Calculated properties

According to r2SCAN, W2OsN (P-6m2) (species: N2) has an energy to give off N2 of 2.23 eV per molecule and a mass that the first step gives off as N2 of 2.4 %.